ordered AlP<sub>0.8</sub>Sb<sub>0.2</sub> [No. 82], -3% biaxial strain in the (001) plane
functional: r2SCAN meta-GGA
lattice strain perpendicular to the (001) planes: 2.796 %

P₂OSeS [P1], using the As₂OSeS cell parameters
functional: r2SCAN meta-GGA
softest optical mode frequency at q = 0 (negative if unstable): 43.92 1/cm